- BaMg2N2 [P-3m1]: DFT (r2SCAN) volume 15.7 Å³/atom
- Cs2Ag2ZrS3Se [P1]: DFT (PBEsol) volume 28.6 Å³/atom
- LiCuTe [F-43m]: DFT (PBEsol) hole mass (harmonic mean over directions) 0.238 m_e, shear modulus (Hill average) 23.42 GPa, Young's modulus (Hill average) 61.41 GPa, elastic constant C11 75.50 GPa, elastic constant C12 43.53 GPa
- MgIn2GeN4 [I-42m]: DFT-LDA (remark: doubtful: it includes the strain energy of another functional's geometry) formation energy -0.49 eV/atom
- BaZn3O4 [Cmmm]: optB86b-vdW (remark: doubtful: it includes the strain energy of another functional's geometry) formation energy -1.67 eV/atom
- InBAl6N8 [P3m1]: DFT (r2SCAN) calculated smallest direct gap 1.495 eV
- CeNiGe3 [Fmm2]: hybrid DFT (HSE06) density of states within about 0.4 eV of the Fermi level 0.212 states/eV per atom, spin polarisation near the Fermi level 3.14 %, largest spin moment on one atom 0.989 μB
- Pb4CdS3Se2 [I4mm]: HSEsol volume 25.7 Å³/atom
- TaCrIr10 [C2/m]: DFT (r2SCAN) density 20.83 g/cm³, mean distance to the nearest neighbour 2.685 Å, lattice constant a 7.703 Å, lattice constant b 7.717 Å, lattice constant c 6.092 Å, β of the conventional cell 108.4 °
- KLi2As [R3m]: hybrid DFT (HSE06) calculated band gap 0.87 eV
- Ti4SiC3 [Pm-3m]: hybrid DFT (HSE06) longitudinal speed of sound in a polycrystal 9.271 km/s, transverse speed of sound in a polycrystal 5.479 km/s, elastic Debye temperature 801.0 K
- Ta2AlC MAX phase, biaxially strained by -2.4% in the (10-10) plane: PET-OMAD-S (machine-learned potential) energy relative to the unstrained cell 20.43 meV/atom, mean in-plane stress, positive in tension -9.849 GPa
- TaRu3AlZn [I4/mmm]: DFT (PBEsol) formation energy -0.40 eV/atom
- MgInGaO4 [R3m], biaxially strained by -2% in the (0001) plane: rVV10 calculated band gap 2.15 eV
- CsNaAuBi [Ama2]: DFT (PBEsol) lowest optical phonon at the zone centre (negative if imaginary) 26.18 cm⁻¹
- Sr2InO4 [I4/mmm]: WC lowest optical phonon at the zone centre (negative if imaginary) 28.09 cm⁻¹
- MoNiAl2 [Fm-3m]: DFT-LDA bulk modulus 183 GPa
- NiCoO2 [R-3m]: hybrid DFT (HSE06) volume 9.4 Å³/atom
- Zn3PBrI2 [Pm]: MACE-MPA-0+D3(BJ) (machine-learned potential) bulk modulus 32 GPa
- rhombohedral NaN3, initial structure: R3m: PET-OMAD-S+D3(BJ) (machine-learned potential) formation energy -0.25 eV/atom; vs experiment: formation enthalpy 21.7 kJ/mol (298.15 K)
- LaZn2Sb [P4/mmm]: hybrid DFT (HSE06) calculated band gap 0.00 eV
- SrPdAg4 [P-6m2]: DFT (PBEsol) density of states within about 0.2 eV of the Fermi level 0.290 states/eV per atom
- PtNi2Si2 [P4/mbm]: hybrid DFT (HSE06) density of states within about 0.2 eV of the Fermi level 0.101 states/eV per atom
- Ta4Pt3 [P6/mmm]: optB86b-vdW formation energy -0.46 eV/atom
- NbCu [P4/mmm]: DFT (PBEsol) volume 14.5 Å³/atom
- In5SnSb3Te [P1], -2.4% uniaxial strain along [010]: DFT (PBEsol) volume 34.8 Å³/atom
- Sn2S3 [C2/m]: optB86b-vdW formation energy -0.55 eV/atom; vs experiment: Sn2S3 (Pnma): formation enthalpy -63 kcal/mol (298 K)
- Nb2Mo2SSe7 [P3m1]: GFN1-xTB (tight binding) (remark: doubtful: it relaxed to a cell whose proportions differ from the given one's by over 8%) volume 18.5 Å³/atom
- YWN3 [R3c], under 2.5 GPa pressure: DFT (r2SCAN) lattice constant a 5.529 Å, lattice constant c 13.66 Å, density 8.672 g/cm³, mean distance to the nearest neighbour 1.969 Å, shortest distance from N to its first shell of neighbours 1.875 Å, longest distance from N to its first shell of neighbours 1.875 Å
- GaPbO3 [P-31m]: GW (G₀W₀@HSE06) (remark: doubtful) calculated smallest direct gap 1.128 eV
- CsCl-type PdCu: DFT-LDA density of states within about 0.2 eV of the Fermi level 0.993 states/eV per atom, mean Fermi velocity 3.091 10⁵ m/s, Drude plasma energy (mean over directions) 6.137 eV, resistivity times mean free path, ρλ (mean over directions) 8.412 10⁻¹⁶ Ω m²
- In2CO [I-42d]: DFT-LDA (remark: doubtful: it includes the strain energy of another functional's geometry) formation energy -0.27 eV/atom